{"compound": "a-GaZnO (Ga:Zn = 1:1)", "system": "Zn atom (bonded to 4 O at 1.91 to 2.04 Å), defect-free, quenched sample 8", "method": "LAK on r2SCAN geometries", "remark": "such values missed their lab check; a learned potential made the glass", "C_Q(⁶⁷Zn) [MHz]": 21.7}
{"compound": "amorphous phase of In-Ga-Zn-O with 5:1:6 cation stoichiometry", "system": "Zn atom (bonded to 4 O at 1.90 to 2.12 Å), defect-free, quenched sample 6", "method": "r2SCAN with semicore states", "remark": "such values missed their lab check; a learned potential made the glass", "C_Q(⁶⁷Zn) [MHz]": 28.7}
{"compound": "a-InZnO (In:Zn = 1:3)", "system": "Zn atom (bonded to 4 O; 2.88 Å from the defect) at interstitial H (charge -1; as a hydroxyl; nearest metals Zn at 2.4 Å, Zn at 2.4 Å, Zn at 2.7 Å, Zn at 2.8 Å and Zn at 2.9 Å)", "method": "HSE06 on r2SCAN geometries", "remark": "such values missed their lab check; a learned potential made the glass; it may ionize in a larger cell; metals trap two of the electrons, and in HSE06 such forms are almost never as stable as charge +1; includes a lasting rearrangement of the glass; the sign means little, as η is near 1", "C_Q(⁶⁷Zn) [MHz]": -16.1}
{"compound": "amorphous Ga-Zn oxide (Ga:Zn = 1:2)", "system": "Zn atom (bonded to 4 O; 3.64 Å from the defect) at interstitial H (charge -1; as a hydroxyl; nearest metals Zn at 2.4 Å, Zn at 2.6 Å, Zn at 2.6 Å, Zn at 2.6 Å and Zn at 2.7 Å)", "method": "DFT-r2SCAN", "remark": "such values missed their lab check; a learned potential made the glass; metals trap two of the electrons, and in HSE06 such forms are almost never as stable as charge +1; includes a lasting rearrangement of the glass", "C_Q(⁶⁷Zn) [MHz]": 32.6, "asymmetry ηQ of the quadrupole coupling tensor": 0.25}
{"compound": "amorphous phase of In-Ga-Zn-O with 2:1:3 cation stoichiometry", "system": "Zn atom (bonded to 4 O; 3.91 Å from the defect) at an O vacancy (charge 0; the missing O was bonded to 3 In and 1 Zn; nearest metals In at 1.9 Å, Zn at 2.3 Å, In at 2.4 Å, In at 2.5 Å and Zn at 2.8 Å)", "method": "LAK on r2SCAN geometries", "remark": "such values missed their lab check; a learned potential made the glass; it may ionize in a larger cell", "C_Q(⁶⁷Zn) [MHz]": -16.7}
{"compound": "amorphous phase of In-Ga-Zn-O with 1:3:6 cation stoichiometry", "system": "Zn atom (bonded to 4 O; 3.97 Å from the defect) at an O vacancy (charge 0; the missing O was bonded to 1 Ga and 2 Zn; nearest metals Zn at 1.3 Å, Ga at 1.6 Å, Ga at 2.8 Å, Zn at 2.9 Å and Zn at 3.4 Å)", "method": "DFT-r2SCAN", "remark": "such values missed their lab check; a learned potential made the glass", "C_Q(⁶⁷Zn) [MHz]": 46.8, "asymmetry ηQ of the quadrupole coupling tensor": 0.27}
{"compound": "amorphous In-Zn oxide (In:Zn = 1:2)", "system": "Zn atom (bonded to 5 O; 2.47 Å from the defect) at interstitial H (charge +1; as a hydroxyl; nearest metals Zn at 2.4 Å, Zn at 2.4 Å, Zn at 2.5 Å, Zn at 2.6 Å and In at 2.8 Å)", "method": "LAK on r2SCAN geometries", "remark": "such values missed their lab check; a learned potential made the glass", "C_Q(⁶⁷Zn) [MHz]": -9.0}
{"compound": "a-InZnO (In:Zn = 1:5)", "system": "Zn atom (neighbours O at 1.93, 1.94, 1.96 and 2.08 Å; nearest metal Zn at 2.67 Å; 3.89 Å from the defect) at interstitial H (charge +1; as a hydroxyl; nearest metals Zn at 2.4 Å, Zn at 2.5 Å, Zn at 2.5 Å, Zn at 2.6 Å and Zn at 2.6 Å)", "method": "HSE06 on r2SCAN geometries", "remark": "such values missed their lab check; a learned potential made the glass; includes a lasting rearrangement of the glass", "C_Q(⁶⁷Zn) [MHz]": 15.6, "asymmetry ηQ of the quadrupole coupling tensor": 0.33}
{"compound": "amorphous phase of In-Ga-Zn-O with 1:2:1 cation stoichiometry", "system": "Zn atom (bonded to 6 O at 1.99 to 2.36 Å), defect-free, quenched sample 7", "method": "LAK on r2SCAN geometries", "remark": "such values missed their lab check; a learned potential made the glass", "C_Q(⁶⁷Zn) [MHz]": -21.9}
{"compound": "amorphous Ga-Zn oxide (Ga:Zn = 1:5)", "system": "Zn atom (bonded to 4 O at 1.90 to 2.20 Å), defect-free, quenched sample 7", "method": "r2SCAN with semicore states", "remark": "such values missed their lab check; a learned potential made the glass", "C_Q(⁶⁷Zn) [MHz]": -34.3}
{"compound": "a-InZnO (In:Zn = 2:1)", "system": "Zn atom (neighbours O at 1.83, 1.85 and 2.01 Å; nearest metal In at 2.82 Å; 3.11 Å from the defect) at interstitial H (charge +1; as a hydroxyl; nearest metals Zn at 2.5 Å, In at 2.6 Å, In at 2.7 Å, In at 3.1 Å and Zn at 3.1 Å)", "method": "HSE06 on r2SCAN geometries", "remark": "such values missed their lab check; a learned potential made the glass; includes a lasting rearrangement of the glass", "C_Q(⁶⁷Zn) [MHz]": 50.3, "asymmetry ηQ of the quadrupole coupling tensor": 0.86}
{"compound": "amorphous phase of In-Ga-Zn-O with 3:1:2 cation stoichiometry", "system": "Zn atom (bonded to 4 O; 3.18 Å from the defect) at an O vacancy holding one H (charge -1; as H on metal; the missing O was bonded to 3 In and 1 Ga; nearest metals In at 2.0 Å, Ga at 2.1 Å, In at 2.2 Å, In at 2.2 Å and Zn at 3.3 Å)", "method": "DFT-r2SCAN", "remark": "such values missed their lab check; a learned potential made the glass; it may ionize in a larger cell; metals trap two of the electrons, and in HSE06 such forms are almost never as stable as charge +1", "C_Q(⁶⁷Zn) [MHz]": 13.6, "asymmetry ηQ of the quadrupole coupling tensor": 0.51}
{"compound": "amorphous Ga-Zn oxide (Ga:Zn = 2:1)", "system": "Zn atom (bonded to 4 O; 3.54 Å from the defect) at an O vacancy (charge +2; the missing O was bonded to 2 Ga and 1 Zn; nearest metals Ga at 2.3 Å, Zn at 2.3 Å, Ga at 2.4 Å, Ga at 3.1 Å and Ga at 3.4 Å)", "method": "DFT-r2SCAN", "remark": "such values missed their lab check; a learned potential made the glass", "C_Q(⁶⁷Zn) [MHz]": -22.2, "asymmetry ηQ of the quadrupole coupling tensor": 0.33}
{"compound": "amorphous phase of In-Ga-Zn-O with 1:3:2 cation stoichiometry", "system": "Zn atom (bonded to 4 O; 3.72 Å from the defect) at interstitial H (charge -1; as H on metal; nearest metals Ga at 1.8 Å, In at 1.9 Å, Ga at 3.1 Å, Ga at 3.3 Å and Ga at 3.3 Å)", "method": "HSE06 on r2SCAN geometries", "remark": "such values missed their lab check; a learned potential made the glass; usually not the lowest form at this charge; includes a lasting rearrangement of the glass", "C_Q(⁶⁷Zn) [MHz]": 23.3}
{"compound": "amorphous In-Ga-Zn oxide (In:Ga:Zn = 10:1:1)", "system": "Zn atom (bonded to 4 O; 3.88 Å from the defect) at an O vacancy holding two H (charge 0; as two H on metals; the missing O was bonded to 3 In and 1 Ga; nearest metals Ga at 1.8 Å, In at 2.3 Å, In at 2.4 Å, In at 2.5 Å and In at 3.6 Å)", "method": "DFT-r2SCAN", "remark": "such values missed their lab check; a learned potential made the glass; includes a lasting rearrangement of the glass", "C_Q(⁶⁷Zn) [MHz]": -25.7, "asymmetry ηQ of the quadrupole coupling tensor": 0.72}
{"compound": "a-InGaZnO4 model prepared by cooling at 270 K/ps", "system": "Zn atom (bonded to 4 O; 3.94 Å from the defect) at an O vacancy with one H 2.3 Å away (charge -1; as H on metal; the missing O was bonded to 2 In and 2 Zn; the metals nearest to the vacant site are Zn at 1.6 Å, In at 1.8 Å, Zn at 1.9 Å, In at 2.3 Å and Ga at 3.4 Å)", "method": "DFT-r2SCAN", "remark": "such values missed their lab check; a learned potential made the glass; it may ionize in a larger cell; metals trap two of the electrons, and in HSE06 such forms are almost never as stable as charge +1; the sign means little, as η is near 1", "C_Q(⁶⁷Zn) [MHz]": -9.6, "asymmetry ηQ of the quadrupole coupling tensor": 0.97}